According to ωB97M-V//ωB97X-D3(BJ), the breakup of free Ir(SiH₃)(CO)₂⁺ into the CO⁺ fragment ion and its neutral partner Ir(SiH₃)(CO) (remark: not checked against measurements) has a dissociation energy at 0 K of 8.38 eV.
At the r2SCAN-D4/SMD//B3LYP-D4 level, the aqueous cleavage of the B-N bond of B(OH)2-NHB(NH2)2 (a cluster model of boron nitride) by HF (3 additional explicit water molecules, 1 M etchant, associative pathway, not the lowest path found) (remark: this method missed its lab check) shows a largest free energy barrier at 25 °C measured from the reactants or any preceding minimum of 44.8 kJ mol⁻¹.
At the transition-state theory on HSE06-D3(BJ)//r2SCAN+rVV10 level, the reaction Si3H8(g) + H* → Si2H5* + SiH4(g) (exchange with a surface group; the molecule's Si atom gives one of its own H atoms to the leaving group, and takes the surface's) at a surface Si atom at a step's edge on H-covered Si(001)-2×1 with unrebonded SB steps (4.73 nm² cell) (remark: not checked against measurements) shows a log₁₀ of the rate of crossing the barrier from the gas, per free site, in s⁻¹, at p = 1 Torr and T = 400 °C of -6.8, a log₁₀ of the rate of crossing the barrier from the gas, per free site, in s⁻¹, at p = 1 Torr and T = 600 °C of -4.9, a log₁₀ of the rate of crossing the barrier from the gas, per free site, in s⁻¹, at p = 1 Torr and T = 800 °C of -3.6, a log₁₀ of the rate of crossing the barrier from the gas, per free site, in s⁻¹, at p = 1 Torr and T = 1000 °C of -2.7, a common logarithm of the rate constant in s⁻¹ for the adsorbed reactant to cross the barrier at 400 °C of 0.5 and a common logarithm of the rate constant in s⁻¹ for the adsorbed reactant to cross the barrier at 600 °C of 3.2.
According to RPBE on rescaled PBEsol geometries, the (5 4 1̄) surface plane of Mo (Im3̄m, No. 229) (off-cut from (110), not reconstructed) (remark: not checked against measurements) has an E_vac − E_F of 4.21 eV.
At the PBE0-D3(BJ) level, the gas-phase reaction TiCp2Me2 + SiH4 → TiCp2HMe + SiH3Me (remark: not checked against measurements) shows a ΔH_298K for the reaction of -32.7 kJ mol⁻¹ and an entropy of reaction at 298 K and 1 bar of 29 J/(mol K).
At the LAK on r2SCAN geometries level, an O atom (bonded to 1 Ga and 2 Zn; 3.71 Å from the defect) at an O vacancy holding two H (charge +2; as one H on metal and a hydroxyl; the missing O was bonded to 4 Zn; nearest metals Zn at 2.1 Å, Zn at 2.2 Å, Zn at 2.3 Å, Zn at 2.8 Å and Zn at 3.7 Å) in a-Ga-Zn-O (cation ratio Ga:Zn = 1:5) (remark: such values missed their lab check; a learned potential made the glass) shows a nuclear quadrupole coupling constant C_Q of ¹⁷O of 5.80 MHz.
At the r²SCAN level, the Hᵢ–Si_Hf center in monoclinic HfO₂ (q = +1) (remark: such values missed their lab check) shows a defect-induced change in the 1s binding energy of one oxygen atom 3.2 Å from the center of the defect (initial-state model, relative to the perfect crystal) of 0.25 eV, a defect-induced change in the 1s binding energy of one oxygen atom 3.4 Å from the center of the defect (initial-state model, relative to the perfect crystal) of 0.28 eV and a defect-induced change in the 1s binding energy of one oxygen atom 4.0 Å from the center of the defect (initial-state model, relative to the perfect crystal) of 0.58 eV.
At the RPBE + defect scattering theory level, Si_Rh in RhSi (Pnma, No. 62) (remark: not checked against measurements; only the initial slope, as a whole at.% may add far less) shows an orientationally averaged specific residual resistivity (dilute limit) of 170 μΩ cm per at.%.
According to PBE0-D3(BJ)/SMD//B3LYP-D4, the aqueous cleavage of the Si-Si bond of SiH3-SiH3 (a cluster model of silicon) by HF2⁻ (3 further explicit waters, etchant at 1 mol/L, associative path) (remark: this method missed its lab check) has a largest free energy barrier at 25 °C measured from the reactants or any preceding minimum of 100.3 kJ mol⁻¹ and a log10 k (Eyring, per bond, k in s⁻¹, 25 °C, 1 M etchant) of -4.8.
According to CCSD(T)//ωB97X-D3(BJ), H atom elimination from WHCl₂ upon gas-phase electron capture to leave the WCl₂⁻ anion (remark: not checked against measurements; a ground state's spin is unsure) has a thermochemical onset at 0 K of 0.88 eV.
According to r2SCAN+rVV10, MoCl5 adsorbed on OH-terminated amorphous Al₂O₃ (7.2 OH nm⁻²) (in-plane cell area 1.11 nm²) (remark: includes a rearrangement of the surface; one patch of a glass that a learned potential made; the reference surface relaxed to a lower form; the slab has a lower form) has a change in surface dipole moment per simulation cell upon adsorption (positive when its positive end faces outward) of -1.11 e Å, a zero-point energy correction to the adsorption energy of 0.02 eV and an entropy change upon adsorption within the harmonic approximation, T = 250 °C, p = 1 bar of -188 J/(mol K).
At the r2SCAN+rVV10 level, one Cl2 molecule on free-standing graphene with a six-atom hole (one ring) whose 6 rim atoms are replaced by O (at the transition state for passing through) (remark: within the noise) shows a 4th highest harmonic vibrational frequency of the guest with the sheet fixed of 49 cm-1, a harmonic wavenumber of the guest with the sheet held still (5th highest mode, negative if imaginary) of -28 cm-1 and an imaginary frequency along the reaction coordinate with the sheet fixed of 70 cm-1.
According to PBE0-D3(BJ), the gas-phase reaction Mo(C2Me2)(CO)5 → Mo(C2Me2)(CO)4 + CO (C2Me2: 2-butyne) has a Mo-L bond length in the reactant (L = leaving ligand, bound through C) of 2.042 angstrom, a total WMBO to the leaving ligand of 0.81, a k_rel (relaxed force constant) of the bond undergoing dissociation of 203 N/m, a Q_Bader(L), L = leaving ligand, reactant geometry of -0.25 e and an electronic dissociation energy to unrelaxed fragments of 180 kJ mol⁻¹.
At the HSE06 on r2SCAN geometries level, an O atom (bonded to 3 In and 1 Ga; 3.78 Å from the defect) at interstitial H (charge +1; as a hydroxyl; nearest metals Ga at 2.3 Å, Zn at 2.5 Å, Zn at 2.7 Å, In at 2.8 Å and In at 3.5 Å) in melt-quenched amorphous InGaZnO₄ (quench rate 270 K/ps) (remark: such values missed their lab check; a learned potential made the glass; includes a lasting rearrangement of the glass) shows a nuclear quadrupole coupling constant C_Q of ¹⁷O of 2.67 MHz.
According to optB88-vdW//rev-vdW-DF2, Cl atom transfer from adsorbed AlCl3 to the Al-terminated θ-CuAl2(001) surface, leaving AlCl2* (remark: the same calculation in rev-vdW-DF2 missed its lab check) has a barrier height from the adsorbed reactant to the transition state of 0.28 eV and a transition-state energy referenced to the vapour-phase reactant of -1.64 eV.
According to HSE06, Fe_Si in α-quartz SiO₂ (net spin moment: 5 μB for charge -1, 4 μB for charge -2) (remark: such values missed their lab check) has an emission bandwidth at 0 K for hole capture by a center of charge -2 of 0.64 eV.